Ga₃AlSb₄ (No. 215), gap: own, wavelength: 589, thickness: 500 | r2SCAN+rVV10 with independent particles and r2SCAN+rVV10's gap | polarization anisotropy of the absorption onset 0.00 eV | linear absorption coefficient at a wavelength of 589 nm 37.90 per μm | maximum theoretical power conversion efficiency (PCE) of a solar absorber layer 500 nm thick 20.8 % | ε_∞ (IPA) 13.88
Ag₃FeV₂O₈ (No. 15) | r2SCAN+U | K_0 94 GPa
LiPd2Sn (Fm-3m) | r²SCAN | density 9.02 g/cc | decomposition energy ΔE_d (compound minus competing phases) -51 meV atom⁻¹ | E_coh per atom 3.90 eV atom⁻¹ | density of states at the Fermi level 0.37 per eV per atom
AgCuHgSnS4 (I-4) | Boltzmann equation in r2SCAN (remark: without scattering by electrons) | lattice thermal conductivity anisotropy κ_max/κ_min at 300 K (r2SCAN) 1.27 | lowest directional κ_L at 300 K (r2SCAN) 0.87 W/m·K | average lattice thermal conductivity at 300 K from the Boltzmann transport equation with r2SCAN 1.02 W/m·K
NaCl-type PaC | r2SCAN+rVV10 | density 12.37 g/cc | decomposition energy ΔE_d (compound minus competing phases) -52 meV atom⁻¹ | E_coh per atom 7.86 eV atom⁻¹ | density of states at the Fermi level 0.76 per eV per atom
TlBiS2 (R-3m) | the Bethe-Salpeter equation for an X-ray absorption spectrum (on r2SCAN's bands) | σ_abs at the first S K-edge XAS peak (BSE) 0.33 Mb
Cu₇Ag (No. 47) | r²SCAN | net magnetic moment μ 0.00 μB/atom
La₂Rh₃Ga₅ (No. 72) | r²SCAN | plasma energy ħω_p (r2SCAN) 2.45 eV | r2SCAN resistivity of a square wire of width 8 nm at 300 K 88.3 μΩ-cm | ρ_ph(77 K) from Ziman's formula with r2SCAN 14.44 μΩ-cm | τ_Drude (300 K, r2SCAN) 10.5 fs | phonon-limited (1/ρ)(dρ/dT) at T = 300 K from r2SCAN 0.351 % per K | electrical resistivity anisotropy ratio (max/min) 1.75
CsTlMnCl₄ (No. 129) | r2SCAN+U | largest site-resolved magnetic moment 4.45 μ_B | net magnetization 0.00 T | energy change from FM to the most stable non-FM ordering -28 meV per magnetic atom
BS (P63/mmc) | HSE | computed smallest direct gap 4.00 eV
BaLu₂Te₄ (No. 62) | r²SCAN | density 6.85 g/cc | decomposition energy ΔE_d (compound minus competing phases) -34 meV atom⁻¹ | E_coh per atom 4.58 eV atom⁻¹
SrAl2O4 (C2) | r2SCAN+rVV10 (remark: without LO-TO splitting) | top zone-centre optical mode 926 cm^-1
L12-ordered NiPt₃, (211) face | r²SCAN | surface formation energy 1.99 J/m^2
ZnCoSi₂O₆ (No. 15) | r2SCAN+U | largest site-resolved magnetic moment 2.62 μ_B | net magnetization 0.00 T | energy change from FM to the most stable non-FM ordering -1 meV per magnetic atom
KInAl₂Te₄ (No. 97), (100) face | r²SCAN | surface formation energy 0.16 J/m^2
Zn₂InSbN₄ (No. 31), temperature: 300, mass of: Zn, mass: 24.3 | Boltzmann equation in the hybrid HSE06, with Zn's mass set to 24.3 | HSE06 Boltzmann-transport mean phonon thermal conductivity at 300 K with mass substitution on one element 45.62 W/m·K | maximum directional κ_lat at T = 300 K from the phonon BTE with HSE06 force constants and an artificial mass for one element 55.99 W/m·K | lattice thermal conductivity along the least conductive direction at 300 K (BTE, HSE06, atomic mass of one element changed) 36.97 W/m·K | ratio of maximum to minimum directional lattice thermal conductivity at 300 K from the Boltzmann transport equation with HSE06 and a modified atomic mass for one element 1.51 | average κ_L without isotope scattering at 300 K (HSE06 BTE, one element's mass modified) 46.36 W/m·K | mean relative phonon linewidth at 300 K (BTE, HSE06, one element's mass changed) 0.61 %